Simulation summary

Formula  System  Theory  Remark  Result
2H-MoS2 (space group P63/mmc) with As replacing 1.56% of the S atoms (5.8×10²⁰ cm⁻³)  layered bulk crystal, periodic neutral dopants, pristine r2SCAN+rVV10 cell, no SOC  LAK on r²SCAN+rVV10 geometries  not checked against measurements  E_c(K) − E_CBM in the undoped host 0.038 eV; change upon doping in the energy offset of the K conduction valley from the CBM 0.013 eV
2H-MoTe2 (space group P63/mmc) with C replacing 2.08% of the Te atoms (5.4×10²⁰ cm⁻³)  layered bulk crystal, periodic neutral dopants, pristine r2SCAN+rVV10 cell, no SOC  TASK on r²SCAN+rVV10 geometries  not checked against measurements  E_c(K) − E_CBM in the undoped host 0.027 eV; change upon doping in the energy offset of the K conduction valley from the CBM -0.037 eV; energy separation of the K valence valley below the VBM in the pristine host 0.040 eV; shift on doping of the K hole-valley depth below the valence band maximum -0.083 eV